Computed values

ZrAu3NaTe4 (space group P-42m), (100) in-plane biaxial strain of -2.4% by r2SCAN+SOC → energy difference ΔE with respect to the unstrained lattice 6.917 meV atom⁻¹, mean in-plane normal stress in the tension-positive convention -1.543 GPa
BiMg2KNaSb (space group Aem2) by DFT (PBEsol) → enthalpy of formation -0.49 eV atom⁻¹